TiCr2NiSe6 [#146] / PET-OMat-S (machine-learned potential) / bulk modulus 72 GPa
AlNiTa6 [#200] / DFT-r2SCAN / bulk modulus 199 GPa
Cu4Ru5Nb3 [#47] / DFT-r2SCAN / bulk modulus 235 GPa
TiF3 (titanium(III) fluoride) [#221] / DFT-r2SCAN / bulk modulus 113 GPa
Cu4Ni3Co [#35] / DFT-r2SCAN / bulk modulus 179 GPa
Ga2Al5Sb7 [R3m] / SevenNet-l3i5 (machine-learned potential) / bulk modulus 39 GPa
CoRh4Si2 [#166] / DFT-PBEsol / bulk modulus 232 GPa
ordered Zn0.25Mg0.75S [#215] / MACE-MPA-0 (machine-learned potential) / bulk modulus 16 GPa
Mo5W4Al [P4/mmm] / DFT-HSE06 / bulk modulus 269 GPa
HfAgScS4 [#74] / PET-MAD-S 1.6 (machine-learned potential) / bulk modulus 73 GPa
PdNi3PtZr [#9] / PET-OMat-S (machine-learned potential) / bulk modulus 191 GPa
In3Pd4 [#148] / DFT-PBEsol / bulk modulus 136 GPa
Pd2Ni2Fe7Cu3 [#99] / SevenNet-0 (machine-learned potential) / bulk modulus 170 GPa
ZrScP2 [#74] / MACE-MPA-0 (machine-learned potential) / bulk modulus 111 GPa
Mn2N (dimanganese nitride) [#162] / DFT-HSE06 (remark: doubtful) / bulk modulus 120 GPa
AlTlF6 [#148] / vdW-DF-cx / bulk modulus 48 GPa
Cu4Cl2IBr [I-4] / GFN1-xTB (tight binding) / bulk modulus 55 GPa
Ta3Ru3GeSi2 [P-62m] / DFT-PBEsol / bulk modulus 255 GPa
SnMg3Pb2S6 [#156] / PET-OMat-S (machine-learned potential) / bulk modulus 60 GPa
Zn2BaCs2Se4 [#12] / BEEF-vdW / bulk modulus 18 GPa
Sn2HgMgO6 [#146] / MACE-MPA-0 (machine-learned potential) / bulk modulus 129 GPa
Al4Ga3N3As4 [#44] / MACE-MPA-0 (machine-learned potential) (remark: doubtful: it relaxed to a cell whose proportions differ from the given one's by over 8%) / bulk modulus 82 GPa
AgCrTi2 [#123], constrained to the Zr2CrAg lattice / MACE-MPA-0 (machine-learned potential) (remark: doubtful: it relaxed to a cell whose proportions differ from the given one's by over 8%) / bulk modulus 38 GPa
Sn4Ag2Cu [#12] / DFT-HSE06 / bulk modulus 66 GPa
Al2CuCoRh2Ti2 [#115] / DFT-PBEsol / bulk modulus 189 GPa
Ni2Mo [P63/mmc] / SevenNet-0 (machine-learned potential) / bulk modulus 241 GPa
A15 SnZr3 / DFT-PBEsol / bulk modulus 111 GPa
PbTa2O6 (lead metatantalate) [#162] / DFT-PBEsol / bulk modulus 104 GPa
Ba5As2OSe [P4/mmm] / SevenNet-0 (machine-learned potential) / bulk modulus 27 GPa
MgZrCoRh [P-42m], on the lattice of MgZrRuRh / DFT-r2SCAN / bulk modulus 120 GPa
2H-niobium diselenide / rVV10 (remark: doubtful: a label or description may not fit the structure that was computed) / bulk modulus 46 GPa [expt.: bulk modulus 41 GPa]
Al2InVBa2S8 [#111] / DFT-HSE06 / bulk modulus 32 GPa